* CdIrZn2 in I-4m2: hybrid DFT (HSE06) (remark: doubtful: it includes the strain energy of another functional's geometry) ΔHf -0.12 eV per atom
* SrMgAgAl2 in Imm2, #44: DFT (LDA) ΔHf -0.26 eV per atom